{"compound": "dried amorphous SiO2, with strained, exposed Si and 1.4 free OH per nm²", "system": "surface O atom (bonded to Si, and to Zr of the adsorbate; 0.6 Å below the adsorbate-free surface's top heavy atom) beside reacted ZrCp(NMe2)3 (split into C9H17N2Zr (on O) and C2H6N (on Si)), coverage 0.69 per nm²", "method": "HSE06 ΔSCF on r2SCAN+rVV10 geometries", "remark": "its lab check passed, but had no case like this; one small patch, and a learned potential made the glass; the surface is metastable, as it has a lower form; other products may be lower", "core-level O 1s binding energy (from the vacuum level of the adsorbate-free surface, calibrated to one measured line) [eV]": 536.09, "core-level O 1s binding-energy shift (relative to the substrate's own line) [eV]": -2.07}